Cu<sub>2</sub>ZnGa<sub>2</sub>S<sub>5</sub> (copper zinc gallium sulfide) in Cm, lattice fixed to that of Cu<sub>2</sub>ZnIn<sub>2</sub>S<sub>5</sub> by HSE06 -> calculated bandgap energy 1.30 eV
W<sub>3</sub>Mo<sub>2</sub>N<sub>5</sub> (tungsten molybdenum nitride) in Cm by rSCAN -> calculated bandgap energy 0.00 eV
LaCuN3 in R-3m, on the lattice of LaCuO3 by PBEsol -> calculated bandgap energy 0.00 eV
VNi<sub>7</sub>Ge<sub>2</sub> (vanadium nickel germanide) in I4/mmm by HSE06 -> calculated bandgap energy 0.00 eV
InSbS<sub>4</sub> in P-1, lattice fixed to that of InSbSe<sub>4</sub> by BEEF-vdW -> calculated bandgap energy 0.00 eV
PbSn2Mg2Te5 in I4mm, +3% uniaxial strain along [110] by TASK -> calculated bandgap energy 1.03 eV
BaMgAu intermetallic in P4/nmm by sX-LDA -> calculated bandgap energy 0.00 eV
B<sub>2</sub>CS in I-42d by HSE06 -> calculated bandgap energy 2.24 eV
TiNbAlC in P-3m1, P-3m1 order with 0% unlike pairs by WC -> calculated bandgap energy 0.00 eV
C14H10Br2 in P21/c, at 1.5 GPa by HSE06+D3 -> calculated bandgap energy 4.50 eV
Ti3MoCo2Si2Ge in Imm2 by r2SCAN -> calculated bandgap energy 0.00 eV
Zn<sub>3</sub>SeTe<sub>2</sub> in C222, -0.75% equibiaxial strain in (001) by GLLB-SC -> calculated bandgap energy 0.71 eV
Sc<sub>2</sub>TiO (scandium titanium oxide) in P6<sub>3</sub>/mmc, +2% equibiaxial strain in (0001) by BEEF-vdW -> calculated bandgap energy 0.00 eV
TaNbAs<sub>2</sub> (tantalum niobium arsenide) in Imm2, -1.2% equibiaxial strain in (001) by PBEsol -> calculated bandgap energy 0.00 eV
CaCuO2 in P4/mmm, +5.4% shear strain between [001] and [100] by PBEsol -> calculated bandgap energy 0.00 eV [experiment: unstrained CaCuO2 (P4/mmm): band gap 1.5 eV]
calcium tungstate in I4<sub>1</sub>/a, (100) biaxial strain, ε<sub>∥</sub> = +3%, ε<sub>⊥</sub> = 0 by r2SCAN -> calculated bandgap energy 4.50 eV